When a (100)-oriented Ca$_2$MgNi$_2$ surface (Immm) (film thickness 6.2 Å) is calculated with r²SCAN, the average nearest-neighbour interatomic distance is 2.607 Å, the film thickness t from the outermost nuclear positions is 4.369 Å and the separation of the closest pair of atoms is 2.244 Å.
We ran GGA-PBEsol on a film, in (11$\bar{2}$0) orientation, of Zr$_2$InN (thickness ≈ 10 Å, indices referred to the ordered cell, Al substituted for the outermost In) and found that its average nearest-neighbour interatomic distance is 2.381 Å, its thickness t measured between outermost atomic centres is 7.989 Å and its nearest-neighbour separation between a substitutional atom and the host film is 2.955 Å.
When a (11$\bar{2}$0)-oriented ordered Mg$_{0.4}$Cd$_{0.6}$Se$_{0.6}$Te$_{0.4}$ surface (R3m) (film thickness 6.6 Å) is calculated with HSE06, the average nearest-neighbour interatomic distance is 2.618 Å, the film thickness t from the outermost nuclear positions is 5.093 Å and the separation of the closest pair of atoms is 2.506 Å.
When a (101)-oriented Pt$_2$AgZn$_2$ surface (P4/mbm) (film thickness 10.5 Å) is calculated with r²SCAN, the average nearest-neighbour interatomic distance is 2.571 Å, the film thickness t from the outermost nuclear positions is 9.748 Å and the separation of the closest pair of atoms is 2.468 Å.
We ran GGA-PBEsol on a (010)-oriented double perovskite MgNd$_2$TiO$_6$ surface (film thickness 5.6 Å) and found that its average nearest-neighbour interatomic distance is 1.980 Å, its film thickness t from the outermost nuclear positions is 4.734 Å and its separation of the closest pair of atoms is 1.816 Å.
We ran GGA-PBEsol on a film, in (10$\bar{1}$0) orientation, of Pd$_4$Cu$_3$Ga$_2$ (thickness ≈ 7 Å, indices referred to the ordered cell, Ag substituted for the outermost Cu) and found that its average nearest-neighbour interatomic distance is 2.509 Å, its thickness t measured between outermost atomic centres is 6.234 Å and its nearest-neighbour separation between a substitutional atom and the host film is 2.587 Å.
When the (010) surface of TiPtSi2 (Pmn21) (11.1 Å film) is calculated with r²SCAN, the average nearest-neighbour interatomic distance is 2.489 Å, the film thickness t from the outermost nuclear positions is 10.08 Å and the separation of the closest pair of atoms is 2.362 Å.
When a (110)-oriented TaRuFeAl surface (F$\bar{4}$3m) (film thickness 17.0 Å) is calculated with r²SCAN, the average nearest-neighbour interatomic distance is 2.563 Å, the film thickness t from the outermost nuclear positions is 15.12 Å and the separation of the closest pair of atoms is 2.452 Å.
We ran HSE06 on the (100) surface of Pb2HgF6 (Immm) (8.2 Å film) and found that its average nearest-neighbour interatomic distance is 2.305 Å, its film thickness t from the outermost nuclear positions is 6.085 Å and its separation of the closest pair of atoms is 2.256 Å.
We ran r²SCAN on a (110)-oriented Mg$_5$La$_2$Y surface (I4/mmm) (film thickness 12.9 Å) and found that its average nearest-neighbour interatomic distance is 3.178 Å, its film thickness t from the outermost nuclear positions is 10.45 Å and its separation of the closest pair of atoms is 2.996 Å.
When a (100)-oriented CuCd$_2$InS$_4$ surface (I$\bar{4}$2m) (film thickness 14.1 Å) is calculated with r²SCAN, the average nearest-neighbour interatomic distance is 2.393 Å, the film thickness t from the outermost nuclear positions is 14.20 Å and the separation of the closest pair of atoms is 2.136 Å.
We ran r²SCAN on the (100) surface of VWAsP (Pmn21) (9.8 Å film) and found that its average nearest-neighbour interatomic distance is 2.380 Å, its film thickness t from the outermost nuclear positions is 8.720 Å and its separation of the closest pair of atoms is 2.305 Å.
When a (100)-oriented NiAg$_2$Al$_4$ surface (I4mm) (film thickness 4.3 Å) is calculated with GGA-PBEsol, the average nearest-neighbour interatomic distance is 2.653 Å, the film thickness t from the outermost nuclear positions is 2.821 Å and the separation of the closest pair of atoms is 2.393 Å.
We ran r²SCAN on a (110)-oriented SrPtAs surface (I4$_1$md) (film thickness 13.6 Å) and found that its average nearest-neighbour interatomic distance is 2.687 Å, its film thickness t from the outermost nuclear positions is 12.36 Å and its separation of the closest pair of atoms is 2.385 Å.
When a (110)-oriented RuFeP$_4$ surface (P2/m) (film thickness 7.3 Å) is calculated with r²SCAN, the average nearest-neighbour interatomic distance is 2.207 Å, the film thickness t from the outermost nuclear positions is 5.561 Å and the separation of the closest pair of atoms is 2.140 Å.
We ran GGA-PBEsol on a (11$\bar{2}$0)-oriented TbAl$_2$Ge$_2$ surface (P$\bar{3}$m1) (film thickness 4.2 Å) and found that its average nearest-neighbour interatomic distance is 2.606 Å, its film thickness t from the outermost nuclear positions is 2.550 Å and its separation of the closest pair of atoms is 2.527 Å.
When a sheet of HfZrSSe3 (Cm) (1 layer) is calculated with r2SCAN+D3(BJ), the average nearest-neighbour interatomic distance is 2.609 Å, the thickness t measured between outermost atomic centres is 3.170 Å, the cell length a is 3.742 Å and the b is 6.477 Å.
We ran r²SCAN on a (110)-oriented ordered Ta$_{0.5}$Nb$_{0.5}$W surface (P4/mmm) (film thickness 4.5 Å) and found that its average nearest-neighbour interatomic distance is 2.658 Å, its film thickness t from the outermost nuclear positions is 2.237 Å and its separation of the closest pair of atoms is 2.651 Å.
When a sheet of InGa2Te2Se (Cm) (1 layer) is calculated with HSE06+D3, the average nearest-neighbour interatomic distance is 2.572 Å, the thickness t measured between outermost atomic centres is 5.874 Å, the cell length a is 4.057 Å and the b is 23.36 Å.
We ran r²SCAN on a (10$\bar{1}$0)-oriented Sc$_6$ZnBi$_2$ surface (P$\bar{6}$2m) (film thickness 13.5 Å) and found that its average nearest-neighbour interatomic distance is 2.894 Å, its film thickness t from the outermost nuclear positions is 11.47 Å and its separation of the closest pair of atoms is 2.733 Å.
When a (11$\bar{2}$0)-oriented Fe$_4$PtNi$_3$ surface (R3m) (film thickness 6.4 Å) is calculated with GGA-PBEsol, the average nearest-neighbour interatomic distance is 2.400 Å, the film thickness t from the outermost nuclear positions is 5.444 Å and the separation of the closest pair of atoms is 2.299 Å.
When a (110)-oriented chalcopyrite CuGaSe$_2$ surface (film thickness 5.9 Å) is calculated with GGA-PBEsol, the average nearest-neighbour interatomic distance is 2.366 Å, the film thickness t from the outermost nuclear positions is 4.552 Å and the separation of the closest pair of atoms is 2.332 Å.
We ran r²SCAN on the (10-11) surface of Ni2AuSn2Sb2 (R-3m) (7.3 Å film) and found that its average nearest-neighbour interatomic distance is 2.602 Å, its film thickness t from the outermost nuclear positions is 5.971 Å and its separation of the closest pair of atoms is 2.501 Å.
When the (100) surface of WRu4Al3 (I4/mmm) (4.2 Å film) is calculated with r²SCAN, the average nearest-neighbour interatomic distance is 2.513 Å, the film thickness t from the outermost nuclear positions is 2.553 Å and the separation of the closest pair of atoms is 2.437 Å.
We ran r²SCAN on a (111)-oriented Cs$_2$TaI$_6$ surface (Fm$\bar{3}$m) (film thickness 19.7 Å) and found that its average nearest-neighbour interatomic distance is 3.076 Å, its film thickness t from the outermost nuclear positions is 16.66 Å and its separation of the closest pair of atoms is 2.793 Å.
We ran r²SCAN on a (100)-oriented Pd$_8$Au$_2$Te surface (C2/m) (film thickness 13.7 Å) and found that its average nearest-neighbour interatomic distance is 2.720 Å, its film thickness t from the outermost nuclear positions is 12.89 Å and its separation of the closest pair of atoms is 2.631 Å.
When a (010)-oriented LiTlZnSe$_2$ surface (C2/m) (film thickness 6.2 Å) is calculated with HSE06, the average nearest-neighbour interatomic distance is 2.521 Å, the film thickness t from the outermost nuclear positions is 4.559 Å and the separation of the closest pair of atoms is 2.379 Å.
We ran r²SCAN on a (100)-oriented PbO$_2$ surface (Pnma) (film thickness 12.2 Å) and found that its average nearest-neighbour interatomic distance is 2.193 Å, its film thickness t from the outermost nuclear positions is 10.24 Å and its separation of the closest pair of atoms is 2.164 Å.
When a (010)-oriented Zr$_2$TiC$_2$ surface (C2/m) (film thickness 9.3 Å) is calculated with r²SCAN, the average nearest-neighbour interatomic distance is 2.166 Å, the film thickness t from the outermost nuclear positions is 7.099 Å and the separation of the closest pair of atoms is 2.065 Å.
We ran HSE06 on a (100)-oriented ordered Na$_{0.8}$Li$_{0.2}$I surface (Immm) (film thickness 6.7 Å) and found that its average nearest-neighbour interatomic distance is 3.081 Å, its film thickness t from the outermost nuclear positions is 4.628 Å and its separation of the closest pair of atoms is 2.763 Å.
We ran r²SCAN on a (010)-oriented Y$_4$N$_2$Te$_3$ surface (C2/m) (film thickness 8.1 Å) and found that its average nearest-neighbour interatomic distance is 2.438 Å, its film thickness t from the outermost nuclear positions is 6.949 Å and its separation of the closest pair of atoms is 2.083 Å.
We ran r²SCAN on a (010)-oriented AgGe$_2$As$_3$ surface (Cc) (film thickness 18.3 Å) and found that its average nearest-neighbour interatomic distance is 2.436 Å, its film thickness t from the outermost nuclear positions is 16.70 Å and its separation of the closest pair of atoms is 2.377 Å.